Computed values

Li2HfN2 [P-3m1] was studied in DFT-r2SCAN, where its calculated band gap equals 2.27 eV.

TbAl3 [R-3m] was studied in DFT-r2SCAN, where its formation energy equals -0.48 eV per atom.

LiGaGe-type LiBeSb was studied in HSE06+D3, where its calculated band gap equals 1.25 eV.

ZrB [R-3m] was studied in r2SCAN+D4, where its magnetic moment equals 0.00 μB per atom.

Rh2Si(211) [I4/mcm] was studied in DFT-r2SCAN, where its work function equals 5.02 eV.

Y4ZrN5 [I4/m] was studied in DFT-r2SCAN, where its formation energy equals -1.97 eV per atom.

Within DFT-r2SCAN, TiMn2Al5(116) [I4/mmm] is found to have a work function of 4.32 eV.

FeNiSi [Pnma] (NM calculation) was studied in DFT-r2SCAN, where its volume equals 10.5 Å³ per atom.